Computed values

At the PBEsol (partly with r2SCAN force constants) + T-matrix and Boltzmann transport level, an iron-for-carbon substitution in 4H-carborundum (4H polytype, quasi-cubic (k) C site, neutral, Fe relaxed off the site, like an interstitial beside a vacancy, 1e20 defects/cm³) (remark: the same calculation in r2SCAN missed its lab check; from a small supercell, whose images affect the defect strongly) shows an in-plane (⊥ c) lattice thermal conductivity at 300 K of 143 W/m-K and a c-axis lattice thermal conductivity κL at 300 K of 134 W/m-K. According to rev-vdW-DF2 on r2SCAN+rVV10 geometries, the reaction Al-O + H2O → Al-OH + H-O of one molecule with one Al-O bond in glassy HfAl2O5 (lowest found in a search over such bonds) (remark: the same calculation in r2SCAN+rVV10 missed its lab check on reaction energies; a learned potential made the glass; the search is unsure in glasses with a metal; the attacked bond doesn't fully break) has a reaction energy relative to the gas-phase molecule and the pristine glass (negative = exothermic) of -0.58 eV.